Computed values

| formula | space group | case | functional | remark | substitution energy [eV] |
|---|---|---|---|---|---|
| SnSiO4 | Cmmm | Cl substituting for O (3-fold site), 1 in 16 | SevenNet-l3i5 (machine-learned potential) | - | 4.97 |
| AuPd6Mg | P4/mmm | Ni-on-Pd substitution (next to 4 Au and 8 Pd), site fraction 1/24 | PET-OMat-S (machine-learned potential) | - | 0.42 |
| W3MoTe8 | Pmm2 | Bi substituting for Te (site 3 of 4), 1 in 16 | PET-MAD-S 1.6+D3(BJ) (machine-learned potential) | - | 0.94 |
| 4H-Ge | - | substitutional In atom (site 1 of 2), site fraction 1/32 | DFT (PBEsol) | doubtful | 0.66 |
| LaB4C2 | Amm2 | Cl-on-C substitution, site fraction 1/8 | DFT (PBEsol) | doubtful: it includes the strain energy of another functional's geometry | 0.97 |
| Cu2ZnSnS4 | I-4 | Sb substituting for Sn, 1 in 4 | LAK | doubtful: it includes the strain energy of another functional's geometry | 1.49 |
| AlScGa4N6 | Cm | C-on-N substitution (site 2 of 6), site fraction 1/18 | DFT (PBE) | - | 4.09 |
| Pt5NiGe3Si | Amm2 | Sb substituting for Ge (7-fold site), 1 in 9 | DFT (PBEsol) | - | 0.71 |
| Na4OBr2 | I4/mmm | F substituting for O, 1 in 5 | DFT-LDA | - | -0.59 |
| Ni2YSi2 | I4/mmm | Al-on-Ni substitution, site fraction 1/10 | DFT (PBE) | - | 0.66 |
| Rb | Im-3m | substitutional Sr atom, site fraction 1/32 | MACE-MPA-0 (machine-learned potential) | - | 0.58 |
| In3La | Pm-3m | Ba-on-La substitution, site fraction 1/8 | PET-MAD-S 1.6 (machine-learned potential) | - | 1.19 |
| BaPtSi3 | I4mm | La substituting for Ba, 1 in 5 | r2SCAN meta-GGA | - | -1.25 |
| HfZrC | Pmn21 | Y substituting for Hf, 1 in 8 | DFT-LDA | - | 1.07 |
| FeSi-type RuSi | - | Ga-on-Si substitution, site fraction 1/16 | DFT (PBEsol) | - | 0.87 |
| ordered In0.5Ga0.5Se | R3m | Hg-on-Ga substitution, site fraction 1/7 | PBE+D4 | doubtful: it includes the strain energy of another functional's geometry | 0.97 |
| Mo2W2S7Te | P3m1 | N-on-S substitution (site 5 of 7), site fraction 1/21 | r2SCAN+D3(BJ) | doubtful | 1.74 |
| Zr3HfCN3 | R3m | O-on-N substitution (site 2 of 3), site fraction 1/12 | SevenNet-l3i5 (machine-learned potential) | - | -1.32 |
| InNbTiC | P-6m2 | Ag-on-In substitution (next to 6 In and 6 Nb), site fraction 1/8 | DFT (PBEsol) | - | 0.91 |
| NbTa2N3 | P-6m2 | S-on-N substitution (next to 3 Nb and 3 Ta), site fraction 1/12 | r2SCAN meta-GGA | doubtful: it includes the strain energy of another functional's geometry | 2.68 |
| ordered Al0.4Ga0.6As | Cm | Sn-on-Al substitution (site 2 of 2), site fraction 1/6 | DFT-LDA | doubtful | 1.64 |
| Ag2F | P-3m1 | B-on-F substitution, site fraction 1/9 | SevenNet-0 (machine-learned potential) | - | 5.00 |
| AlInS3 | R32 | Hg-on-Al substitution, site fraction 1/6 | DFT (PBEsol) | - | 3.47 |
| GaP | R3m | Zn-on-Ga substitution, (111)-oriented, in-plane biaxial strain of +1.6%, 1 of 16 sites doped | DFT-LDA | - | 0.82 |
| AlGa3N2P2 | Cm | S-on-N substitution (next to 4 Ga), site fraction 1/8 | PBE+D3 | doubtful: it includes the strain energy of another functional's geometry | -0.29 |
| Hg5CdTe6 | P1 | Ag-on-Hg substitution (site 2 of 5), site fraction 1/10 | DFT (PBEsol) | - | 0.48 |
| RuTaSb | F-43m | W-on-Ta substitution, site fraction 1/8 | DFT (PBEsol) | doubtful | 1.90 |
| filled skutterudite LaOs4P12 | Im-3 | Sb substituting for P, 1 in 24 | DFT (PBEsol) | - | 1.55 |
| Pt3SSe5 | - | Sb substituting for S in a sheet, 1 in 4 | SevenNet-0 (machine-learned potential) | - | -0.41 |
| Te | P3121 | substitutional Cl atom, site fraction 1/27 | DFT (PBEsol) | doubtful: it includes the strain energy of another functional's geometry | -0.35 |
| WMoSe2Te2 | P3m1 | Cr substituting for W, 1 in 4 | rev-vdW-DF2 | doubtful | 0.20 |
| Al2Sc2YN5 | R3m | Zr-on-Sc substitution (site 2 of 2), site fraction 1/8 | r2SCAN meta-GGA | doubtful | -0.09 |